When gaseous CCl3I⁺ (doublet, in loosely held pieces, cation of: trichloroiodomethane) is calculated with ωB97X-D3(BJ), the C-Cl distance (min.) is 1.639 Å and the d(C–I) is 3.645 Å.